First-principles data

Task: estimate the DFT-HSE06 result for a (100)-oriented surface of cobaltite (CoAsS) (AsS-terminated, with 2 Co beneath, from the bulk band edges).
Answer: electron affinity (EA) 4.2 eV

Q: What does DFT-r2SCAN give for cubic perovskite CdCsF3(210) (terminated by a half-occupied layer of CsF, with CdF2 beneath, from the bulk band edges)?
A: The electron affinity (EA) is 2.4 eV.

Task: estimate the DFT-HSE06 result for the (001) surface of C12H10N2O4SZn [C2/c] (ending in H over C, from the bulk band edges).
Answer: electron affinity (EA) 3.2 eV

Q: What does r2SCAN+rVV10 give for α-HgS(11-20) (Hg-terminated, with 2 S and 2 Hg beneath, from the bulk band edges)?
A: The electron affinity (EA) is 4.3 eV.

Task: estimate the DFT-HSE06 result for Sn2PdRuNb2(001) [#122] (Nb2Sn2-terminated, with RuPd beneath, from the bulk band edges).
Answer: electron affinity (EA) 3.9 eV

Task: estimate the DFT-HSE06 result for BaBAsS4(101) [#62] (S-terminated, with 2 S beneath, from the bulk band edges).
Answer: electron affinity (EA) 3.1 eV

Task: estimate the DFT-r2SCAN result for Ti2La2O7(010) [#36] (O-terminated, with LaO beneath, from the bulk band edges).
Answer: electron affinity (EA) 3.4 eV

Task: estimate the DFT-HSE06 result for the (210) surface of MnFeO(BO3) [Pnma] (ending in 3 O over O, from the bulk band edges).
Answer: electron affinity (EA) 4.1 eV

Q: What does DFT-HSE06 give for Cu7YO12(110) [#204] (terminated by a half-occupied layer of O, with 2 O and O beneath, from the bulk band edges)?
A: The electron affinity (EA) is 5.7 eV.

Task: estimate the r2SCAN+rVV10 result for La3SbSe6(111) [#36] (Sb-terminated, with 2 Se beneath, from the bulk band edges).
Answer: electron affinity (EA) 3.9 eV

Task: estimate the r2SCAN+rVV10 result for the (10-14) surface of As2Se2S [R-3m] (ending in As over Se, from the bulk band edges).
Answer: electron affinity (EA) 4.5 eV

Task: estimate the DFT-r2SCAN result for Ru3Zr2Sb2(10-11) [#160] (terminated by a half-occupied layer of Sb, with Zr beneath, from the bulk band edges).
Answer: electron affinity (EA) 2.8 eV

Q: What does r2SCAN+rVV10 give for HfSr2S4(010) [#55] (Sr-terminated, with S beneath, from the bulk band edges)?
A: The electron affinity (EA) is 3.3 eV.

Task: estimate the DFT-r2SCAN result for SrBa2O3(101) [#71] (BaO-terminated, with SrO beneath, from the bulk band edges).
Answer: electron affinity (EA) 0.6 eV

Task: estimate the r2SCAN+rVV10 result for the (01-1) surface of C18H36La2O18S6 [P-1] (ending in H (out of CH2) over H (out of H2S), half a plane of H, HS (out of H2S), O, CH (out of CH2) and CO, from the bulk band edges).
Answer: electron affinity (EA) 1.5 eV

Task: estimate the DFT-HSE06 result for MoO3(111) [#63] (terminated by a half-occupied layer of O, with O and O beneath, from the bulk band edges).
Answer: electron affinity (EA) 6.2 eV
In experiments on MoO3 (Pnma), the electron affinity is 6.4 eV.

Q: What does DFT-r2SCAN give for LiNaCO3(001) [#1] (Na-terminated, with Na and O beneath, from the bulk band edges)?
A: The electron affinity (EA) is -0.6 eV.

Q: What does DFT-r2SCAN give for RuCa4O6(11-20) [#167] (Ca2O2-terminated, with Ca beneath, from the bulk band edges)?
A: The electron affinity (EA) is 2.2 eV.

Task: estimate the DFT-r2SCAN result for TmNaS2(0001) [#166] (terminated by a half-occupied layer of Na, with S beneath, from the bulk band edges) (remark: 4f levels left out).
Answer: electron affinity (EA) 0.5 eV

Task: estimate the r2SCAN+rVV10 result for PbSe3(001) [#11] (Se-terminated, with Pb beneath, from the bulk band edges).
Answer: electron affinity (EA) 4.5 eV

Task: estimate the DFT-HSE06 result for La2O2CN2(10-10) [#164] (terminated by a half-occupied layer of CN2, with LaO beneath, from the bulk band edges).
Answer: electron affinity (EA) 1.2 eV

Q: What does DFT-HSE06 give for a (021)-oriented surface of novgorodovaite (Ca2(C2O4)Cl2·2H2O) (O2Cl-terminated, with C beneath, from the bulk band edges)?
A: The electron affinity (EA) is 3.1 eV.

Task: estimate the DFT-HSE06 result for CaCrP2O8(11-2) [#12] (O-terminated, with O beneath, from the bulk band edges).
Answer: electron affinity (EA) 7.0 eV

Q: What does DFT-HSE06 give for Al5AgSe8(100) [#111] (terminated by a half-occupied layer of AgAl2, with 2 Se beneath, from the bulk band edges)?
A: The electron affinity (EA) is 4.1 eV.

Q: What does DFT-HSE06 give for 2H delafossite InAgO2(10-10) (AgO2-terminated, with 2 In beneath, from the bulk band edges)?
A: The electron affinity (EA) is 4.9 eV.

Task: estimate the DFT-r2SCAN result for beta-OsP4(11-2) [#2] (terminated by 2 P, with 3 P beneath, from the bulk band edges).
Answer: electron affinity (EA) 4.3 eV

Task: estimate the DFT-HSE06 result for the (001) surface of SrSc2Se4 [Pnma] (ending in Se over Sr, from the bulk band edges).
Answer: electron affinity (EA) 3.9 eV

Q: What does DFT-r2SCAN give for HgMgSi2As4(001) [#82] (terminated by a half-occupied layer of As, with HgSi beneath, from the bulk band edges)?
A: The electron affinity (EA) is 4.2 eV.

Q: What does DFT-r2SCAN give for BaRe2O8·H2O(001) [#2] (O-terminated, with O, O and Re beneath, from the bulk band edges)?
A: The electron affinity (EA) is 3.3 eV.

Q: What does DFT-HSE06 give for Y7LaO12(101) [#24] (O-terminated, with YO, Y2O2, YO, O and Y beneath, from the bulk band edges)?
A: The electron affinity (EA) is 0.5 eV.

Q: What does DFT-r2SCAN give for CaIrO3-type MgGeO3(021) (terminated by a half-occupied layer of Ge, with O beneath, from the bulk band edges)?
A: The electron affinity (EA) is 3.7 eV.

Q: What does DFT-r2SCAN give for CsNaMoO4·2H2O(101) [#19] (O-terminated, with Cs beneath, from the bulk band edges)?
A: The electron affinity (EA) is 1.3 eV.